DFT results

formula	symmetry	method	C_abs/V of a small sphere in water (400–700 nm) [μm²/μm³]	C_abs/V of a small sphere in water (700–1350 nm) [μm²/μm³]
tetragonal ScNiAs2	P4/nmm, tetragonal	r2SCAN meta-GGA	16	5.2
tetragonal PtCu15Au4	P4/mmm, tetragonal	r2SCAN meta-GGA	25	2.5
orthorhombic Sr2RhPtGa4	Amm2, orthorhombic	r2SCAN meta-GGA	27	5.7
tetragonal V2MoCr	P4/mmm, tetragonal	r2SCAN meta-GGA	8.4	3.8
Sc4CuAl3	P4/mmm	r2SCAN meta-GGA	16	5.1
tetragonal Cs2KAg2Br7	I4/mmm, tetragonal	r2SCAN+rVV10	10	29
Rb	Im-3m	r2SCAN meta-GGA	36	66
orthorhombic CaAs2	Cmcm, orthorhombic	r2SCAN meta-GGA	26	3.7